A Ga atom occupying a Si lattice site (Ga$_\text{Si}$) in sinoite (Si$_2$N$_2$O) (12.5% Ga substitution) was studied in PBEsol (remark: doubtful: the moment doesn't fit the electron count, so bands are partly filled on this k-mesh), where its total spin magnetic moment of the cell equals 0.886 μ_B and its maximum atom-resolved spin moment equals 0.167 μ_B. Within r2SCAN, the (010) surface of hessite (Ag$_2$Te) (thickness t = 6.6 Å) (remark: doubtful: it includes the strain energy of another functional's geometry) is found to have a specific surface energy of 0.26 J/m^2.